gaseous HfCl3(OCH2CF3), name: trichloro(2,2,2-trifluoroethoxo)hafnium by PBE0-D3(BJ)//ωB97X-D3(BJ) (remark: not checked against measurements) → ionization energy without geometry relaxation 11.12 eV, adiabatic ionization potential with rearrangement of the cation 10.56 eV, vertical electron affinity (VEA) 0.19 eV, adiabatic electron affinity 0.91 eV, anion vertical detachment energy 2.46 eV
gaseous HfEtCl3, name: trichloro(ethyl)hafnium by B2GP-PLYP-D3(BJ)//ωB97X-D3(BJ) (remark: not checked against measurements) → ionization energy without geometry relaxation 9.89 eV, IE_ad 9.04 eV, vertical electron affinity (VEA) 0.04 eV, adiabatic electron affinity 0.68 eV, anion vertical detachment energy 1.73 eV
gaseous Hf(OH)4, name: tetrahydroxohafnium by ωB97M-V//ωB97X-D3(BJ) (remark: not checked against measurements) → ionization energy without geometry relaxation 11.08 eV, IE_ad 10.46 eV
gaseous SnH2(NH2)2, name: diamidodihydridotin by CCSD(T)//ωB97X-D3(BJ) (remark: not checked against measurements) → ionization energy without geometry relaxation 9.11 eV, IE_ad 8.59 eV
gaseous MoH(CO)3, name: tricarbonylhydridomolybdenum by CCSD(T)//ωB97X-D3(BJ) (remark: not checked against measurements) → ionization energy without geometry relaxation 8.10 eV, IE_ad 7.15 eV, vertical electron affinity (VEA) 2.39 eV, adiabatic electron affinity 3.15 eV, anion vertical detachment energy 3.55 eV
gaseous GeMe3(NEtMe), name: (ethylmethylamino)trimethylgermane by r²SCAN-D4//ωB97X-D3(BJ) (remark: not checked against measurements) → ionization energy without geometry relaxation 7.34 eV, IE_ad 6.87 eV
gaseous GeMe(NH2)2, name: diamido(methyl)germanium by CCSD(T)//ωB97X-D3(BJ) (remark: not checked against measurements) → ionization energy without geometry relaxation 6.98 eV, IE_ad 5.86 eV, vertical electron affinity (VEA) 0.69 eV, adiabatic electron affinity 1.43 eV, anion vertical detachment energy 2.33 eV
gaseous P(NMe2)2, name: bis(dimethylamido)phosphorus by CCSD(T)//ωB97X-D3(BJ) (remark: not checked against measurements) → ionization energy without geometry relaxation 6.01 eV, IE_ad 5.42 eV, adiabatic electron affinity 0.64 eV, anion vertical detachment energy 1.07 eV